| formula | space group | functional | result | lab value |
|---|---|---|---|---|
| cubic RuTe2 | - | r²SCAN | density 8.85 g/cc; energy above the convex hull of competing phases 11 meV atom⁻¹; cohesive energy (E_coh) 4.00 eV per atom | density = 9.066 g/cm³ (pyrite) |
| Hf3Hg2B4 | P-6m2 | r2SCAN+rVV10 | density 13.05 g/cc; energy above the convex hull of competing phases 18 meV atom⁻¹; cohesive energy (E_coh) 5.94 eV per atom; D(EF) 0.23 per eV per atom | - |
| Sn2(BF4)F3 | C2/c | r²SCAN | density 3.97 g/cc; energy above the convex hull of competing phases -10 meV atom⁻¹; cohesive energy (E_coh) 4.59 eV per atom | - |
| NaYI4 | P2/m | vdW-DF-cx | density 4.39 g/cc; energy above the convex hull of competing phases 15 meV atom⁻¹ | - |